compound & system & theory & remark & result \\
\hline
sandwich of non-crystalline Al$_{2}$O$_{3}$ between molybdenum (110) slabs enriched in oxygen by 6.2 atoms per nm² & Mo atom (bonded to 2 O at 2.02 to 2.19 Å and 7 Mo at 2.55 to 3.16 Å; bonded to the added O; in the electrode's outer plane) at interstitial O (1.1 Å outside the electrode's outer plane) in a stack & r2SCAN ΔSCF & atoms' shifts narrowly missed their lab check; one small model of the interface; the stack has a lower, rebuilt form & Mo 3d5/2 BE (vs. E$_{F}$, calibrated to one measured line) 228.34 eV; Mo 3d binding energy shift with respect to the average peak position within the electrode without the defect 0.27 eV \\
clean Co(0001) surface & Mo atom (in C5MoO5; bonded to 5 C, and to 3 Co of the surface) of the adsorbed product of the step Mo(CO)6 → Mo(CO)5* + CO*, coverage 1.19 per nm² & RPBE ΔSCF on r2SCAN+rVV10 geometries & its lab check passed, but had no case like this; its calibration, in a metal, may not carry over; the product may have lower forms; less sure for a transition metal in a compound & Mo 3d5/2 core-level binding energy relative to E$_{F}$ (calibrated against one experimental peak) 227.67 eV \\
a-SiO$_{2}$ (4.1 OH/nm²) & Mo atom (bonded to 5 Cl, and to O of the surface) of intact adsorbed MoCl5, coverage 0.69 per nm² & r2SCAN ΔSCF on r2SCAN+rVV10 geometries & its lab check passed, but had no case like this; one small patch, and a learned potential made the glass; the surface is metastable, as it has a lower form; its calibration, in a metal, may not carry over; about the mean of a spin-split line; less sure for a transition metal in a compound & Mo 3d5/2 BE (vs. E$_{vac}$ of the adsorbate-free surface, one-point calibration to experiment) 238.51 eV \\